According to ωB97M(2)//PBE0-D3(BJ), the gas-phase reaction Ge(NEt2)2 → GeH(NEt2) + EtN=CHMe (remark: not checked against measurements) has a one-step activation enthalpy at 298 K of 137.6 kJ/mol.
At the PBE0-D3(BJ) level, the gas-phase reaction Ta(OMe)5 + H2 → TaH(OMe)4 + MeOH (remark: not checked against measurements; the saddle lies below the separated products) shows an apparent enthalpy barrier of the single step at 298 K, relative to infinitely separated reactants of 99.1 kJ/mol and an activation entropy at 298 K and 1 bar for a single step, relative to separated reactants of -125 J/(mol K).
According to PBE0-D3(BJ)//ωB97X-D3(BJ), the gas-phase reaction Hf(CH3O)3Cp + B(OH)(OSiH3)2 → Hf(OB(OSiH3)2)(CH3O)2Cp + CH3OH (second reactant: a molecular model of boron's hydroxyl; surface modeled: silica) (remark: not checked against measurements; the saddle lies below the separated products) has an enthalpy barrier at 298 K with respect to the free reactants on the singlet potential energy surface of -21.3 kJ/mol.
At the PBE0-D3(BJ)//ωB97X-D3(BJ) (ωB97X-V for some structures) level, the gas-phase silylation MoO2(acac)2 + SiH4 → MoO2(SiH3)(acac) + Hacac (Hacac: acetylacetone (enol), acac: acetylacetonate) (remark: not checked against measurements) shows an enthalpy barrier at 298 K with respect to the free reactants on the singlet potential energy surface of 178.8 kJ/mol.
According to ωB97M-V//PBE0-D3(BJ), the gas-phase reaction TiCp2(OiPr)2 → TiCp2H(OiPr) + Me2CO (remark: not checked against measurements) has a one-step activation enthalpy at 298 K of 206.6 kJ/mol, a Gibbs free energy of activation at 298 K and 1 bar (one step) of 211 kJ/mol, a Gibbs free energy of activation at 500 K and 1 bar (one step) of 212 kJ/mol and a Gibbs free energy of activation at 700 K and 1 bar (one step) of 214 kJ/mol.
At the PW6B95-D3(BJ)//ωB97X-D3(BJ) level, the metathesis reaction GeH4 + Zn(C2H5)2 → GeH3CH2CH3 + ZnH(C2H5) in the gas phase (remark: not checked against measurements) shows an enthalpy barrier at 298 K with respect to the free reactants on the singlet potential energy surface of 144.4 kJ/mol.
According to ωB97M(2)//PBE0-D3(BJ), the gas-phase reaction As(OEt)3 → AsH(OEt)2 + MeCHO (remark: not checked against measurements) has a one-step activation enthalpy at 298 K of 213.0 kJ/mol.
According to PBE0-D3(BJ)//ωB97X-D3(BJ), the gas-phase silylation Ti(N(CH3)2)4 + Si2H6 → Ti(N(CH3)2)3(SiH3) + SiH3N(CH3)2 (remark: not checked against measurements; part of the path wasn't followed, so the barrier may be higher) has an enthalpy barrier at 298 K with respect to the free reactants on the singlet potential energy surface of 73.5 kJ/mol.
At the ωB97M-V//ωB97X-D3(BJ) level, the gas-phase abstraction reaction of H atoms with SiH2Cl2 to give SiH2Cl and HCl (remark: this method missed its lab check on activation energies; part of the path wasn't followed, so the barrier may be higher) shows a Δ‡H at 298 K (doublet PES, referenced to separated reactants) of 54.3 kJ/mol.
According to ωB97M(2)//ωB97M-V, the gas-phase reaction Ru(acac)2(cod) + H2 → RuH(acac)(cod) + Hacac (acac: acetylacetonato, cod: 1,5-cyclooctadiene) (remark: not checked against measurements; oxidative addition wasn't searched) has an apparent enthalpy barrier of the single step at 298 K, relative to infinitely separated reactants of 98.0 kJ/mol.
At the PBE0-D3(BJ) level, the gas-phase reaction Y(iPr)3 → YH(iPr)2 + propene (remark: not checked against measurements; the saddle lies below the separated products) shows a one-step activation enthalpy at 298 K of 57.9 kJ/mol and a one-step activation entropy at 298 K and 1 bar of -19 J/(mol K).
At the PBE0-D3(BJ) level, the gas-phase reaction SiHMe(OEt)2 + NH3 → SiHMe(NH2)(OEt) + EtOH (remark: not checked against measurements; the barrier from the reactants' complex may be much higher) shows an apparent enthalpy barrier of the single step at 298 K, relative to infinitely separated reactants of 100.7 kJ/mol and an activation entropy at 298 K and 1 bar for a single step, relative to separated reactants of -163 J/(mol K).
According to PBE0-D3(BJ), the gas-phase reaction AlH2(iPr-amd) → AlH2(CH3) + CH3CH(CH3)NCNCH(CH3)CH3 (iPr-amd: N,N'-diisopropylacetamidinate) (remark: the same calculation in ωB97M-V missed its lab check on main-group barriers; the saddle lies below the separated products; a bond opens before this saddle, over an unknown barrier) has a ΔH‡(298 K), single step of 244.6 kJ/mol and a ΔS‡(298 K, 1 bar), single step of 5 J/(mol K).
According to r2SCAN-D4//ωB97X-D3(BJ), the gas-phase abstraction Ru(PhEt)(chd) + CH3 → Ru(cyclo[CH2CHCHCHCHCH])(PhEt) + CH4 (PhEt: ethylbenzene, chd: 1,3-cyclohexadiene) (remark: the same calculation in ωB97M-V missed its lab check on activation energies) has a Δ‡H at 298 K (doublet PES, referenced to separated reactants) of 18.1 kJ/mol.
At the CCSD(T)//PBE0-D3(BJ) level, the gas-phase reaction Si3H8 + HF → SiH(SiH3)2F + H2 (remark: not checked against measurements; the barrier from the reactants' complex may be much higher) shows an apparent enthalpy barrier of the single step at 298 K, relative to infinitely separated reactants of 143.2 kJ/mol.
At the r2SCAN-D4//PBE0-D3(BJ) level, the gas-phase reaction Ge(OtBu)4 + H2S → Ge(OtBu)3(SH) + tBuOH (remark: not checked against measurements; the barrier from the reactants' complex may be much higher) shows an apparent enthalpy barrier of the single step at 298 K, relative to infinitely separated reactants of 90.8 kJ/mol.
At the RPBE//PBE0-D3(BJ) level, the gas-phase reaction Al(CH3CH(CH2)CH3)Cl2 → Al(CH3)Cl2 + CH3CHCH2 (remark: the same calculation in ωB97M-V missed its lab check on main-group barriers) shows a ΔH‡(298 K), single step of 136.3 kJ/mol.
At the ωB97M(2)//PBE0-D3(BJ) level, the gas-phase reaction SiMe3(NEt2) → SiMe3(NHEt) + C2H4 (remark: not checked against measurements) shows a one-step activation enthalpy at 298 K of 278.6 kJ/mol.
According to r2SCAN-D4//ωB97X-D3(BJ), the gas-phase reaction RuO4 + SiF(OSiH3)3 → RuO3(OSi(OSiH3)3)F (second reactant: a molecular model of a fluoride; surface modeled: silica) (remark: not checked against measurements; the saddle lies below the product; a lower saddle may exist) has an enthalpy barrier at 298 K with respect to the free reactants on the singlet potential energy surface of 116.7 kJ/mol.
According to r2SCAN-D4//ωB97X-D3(BJ), the gas-phase protolysis IrCp(CO)2 + HCl → IrCl(CO)2 + CpH (remark: the same calculation in ωB97M-V missed its lab check on activation energies; a lower saddle may exist) has an enthalpy barrier at 298 K with respect to the free reactants on the singlet potential energy surface of 110.9 kJ/mol.
According to PBE0-D3(BJ), the gas-phase reaction Al(CH3CH(CH2)CH3)2(hfac) → Al(CH3CH(CH2)CH3)(hfac)(CH3) + CH3CHCH2 (hfac: hexafluoroacetylacetonate) (remark: the same calculation in ωB97M-V missed its lab check on main-group barriers) has a ΔH‡(298 K), single step of 221.1 kJ/mol and a ΔS‡(298 K, 1 bar), single step of 0 J/(mol K).
At the PW6B95-D3(BJ)//ωB97X-D3(BJ) level, MoOCl4 + CO → MoCl4 + CO2 (O transfer, gas phase) (remark: the same calculation in ωB97M-V missed its lab check on activation energies; a far lower saddle may exist) shows a 298 K activation enthalpy for the triplet channel measured from the separated-reactant asymptote of 212.3 kJ/mol.
At the CCSD(T)//PBE0-D3(BJ) level, the gas-phase reaction GeH4 + HF → GeH3F + H2 (remark: not checked against measurements; a structure keeps a stray imaginary mode; the barrier from the reactants' complex may be much higher) shows an apparent enthalpy barrier of the single step at 298 K, relative to infinitely separated reactants of 175.9 kJ/mol.
At the ωB97M-V//PBE0-D3(BJ) level, the gas-phase reaction Ti(NEt2)(OMe)3 → Ti(NHEt)(OMe)3 + C2H4 (remark: not checked against measurements) shows a one-step activation enthalpy at 298 K of 277.7 kJ/mol, a Gibbs free energy of activation at 298 K and 1 bar (one step) of 279 kJ/mol, a Gibbs free energy of activation at 500 K and 1 bar (one step) of 280 kJ/mol and a Gibbs free energy of activation at 700 K and 1 bar (one step) of 280 kJ/mol.
According to ωB97M(2)//PBE0-D3(BJ), the gas-phase reaction Ge2H6 + NH3 → GeH2(GeH3)(NH2) + H2 (remark: not checked against measurements; the barrier from the reactants' complex may be much higher) has an apparent enthalpy barrier of the single step at 298 K, relative to infinitely separated reactants of 205.9 kJ/mol.
According to r2SCAN-D4//PBE0-D3(BJ), the gas-phase reaction Sr(OtBu)2 → Sr(OH)(OtBu) + Me2C=CH2 (remark: not checked against measurements) has a one-step activation enthalpy at 298 K of 246.8 kJ/mol.
According to PW6B95-D3(BJ)//ωB97X-D3(BJ), the gas-phase reaction MoOCl4 + C6H5OH → MoO(OC6H5)Cl3 + HCl (second reactant: a molecular model of a phenolic hydroxyl; surface modeled: an oxidised carbon mask, or a resist) (remark: not checked against measurements) has an enthalpy barrier at 298 K with respect to the free reactants on the singlet potential energy surface of 12.2 kJ/mol.
At the CCSD(T)//ωB97X-D3(BJ) level, the metathesis reaction GeCl4 + SiH(CH3)3 → GeHCl3 + SiCl(CH3)3 in the gas phase (remark: not checked against measurements; its basis overbinds saddles with such heavy atoms, so the barrier is probably too low) shows an enthalpy barrier at 298 K with respect to the free reactants on the singlet potential energy surface of 153.2 kJ/mol.
According to PBE0-D3(BJ), the gas-phase reaction Lu(OiPr)3 → LuH(OiPr)2 + Me2CO (remark: not checked against measurements; the saddle lies below the separated products) has a one-step activation enthalpy at 298 K of 106.3 kJ/mol and a one-step activation entropy at 298 K and 1 bar of -18 J/(mol K).
According to PW6B95-D3(BJ)//ωB97X-D3(BJ), the gas-phase reaction Al(CH3CH(CH3)O)(CH3)2 + Si(OH)2(OSiH3)2 → Al(OSi(OH)(OSiH3)2)(CH3CH(CH3)O)(CH3) + CH4 (second reactant: a molecular model of a geminal silanol; surface modeled: silica) (remark: not checked against measurements) has an enthalpy barrier at 298 K with respect to the free reactants on the singlet potential energy surface of -46.2 kJ/mol.
At the ωB97M-V//ωB97X-D3(BJ) level, the gas-phase ligand exchange AlH(CH3)2 + SiH2I2 → AlH(CH3)I + SiH2ICH3 (remark: not checked against measurements) shows an enthalpy barrier at 298 K with respect to the free reactants on the singlet potential energy surface of 72.9 kJ/mol.
At the r2SCAN-D4//ωB97X-D3(BJ) level, the gas-phase oxidative addition CuCl + H2O → CuH(OH)Cl (remark: the same calculation in ωB97M-V missed its lab check on activation energies) shows a 298 K activation enthalpy for the triplet channel measured from the separated-reactant asymptote of 210.5 kJ/mol.